DFT results

- AuRhS2 (P63/mmc): r2SCAN+rVV10 energy cost of the most favourable interchange of two atoms of different species 4.00 eV
- La4Sn3 (I-43d), elements: metals: r2SCAN meta-GGA energy cost of the most favourable interchange of two atoms of different species 4.29 eV
- TiIr7 (#225), elements: metals: r2SCAN meta-GGA energy cost of the most favourable interchange of two atoms of different species 0.88 eV
- Cs2InRhTe2Se2 (P2/m): r2SCAN+rVV10 energy cost of the most favourable interchange of two atoms of different species 1.60 eV
- ThMgSbN (#166): r2SCAN meta-GGA (remark: another defect is cheaper) energy cost of the most favourable interchange of two atoms of different species 4.89 eV
- Sb2TeSe2 (R-3m): r2SCAN+rVV10 energy cost of the most favourable interchange of two atoms of different species 1.26 eV
- ThNi (#63), elements: metals: r2SCAN meta-GGA (remark: another defect is cheaper) energy cost of the most favourable interchange of two atoms of different species 4.55 eV
- Hf5Ge3 (P63/mcm), elements: metals: r2SCAN meta-GGA (remark: another defect is cheaper) energy cost of the most favourable interchange of two atoms of different species 4.73 eV
- La2Rh (#62): r2SCAN meta-GGA (remark: another defect is cheaper) energy cost of the most favourable interchange of two atoms of different species 3.26 eV
- YCo2Si2 (I4/mmm), elements: metals: r2SCAN meta-GGA energy cost of the most favourable interchange of two atoms of different species 2.77 eV
- SrPdSnSe2S2 (P4/nbm), elements: metals: r2SCAN meta-GGA energy cost of the most favourable interchange of two atoms of different species 1.68 eV
- CoNi4 (I4/m), elements: metals: r2SCAN meta-GGA energy cost of the most favourable interchange of two atoms of different species -0.09 eV
- NdMg2Ni (Cmcm), elements: metals: r2SCAN meta-GGA energy cost of the most favourable interchange of two atoms of different species 1.26 eV
- LiMgScTeO6 (#146), elements: metals: r2SCAN meta-GGA energy cost of the most favourable interchange of two atoms of different species 0.17 eV
- ScWN3 (#161): HSE06 hybrid DFT energy cost of the most favourable interchange of two atoms of different species 1.50 eV
- Sr2Sn (Pnma), elements: metals: r2SCAN+rVV10 (remark: another defect is cheaper) energy cost of the most favourable interchange of two atoms of different species 4.22 eV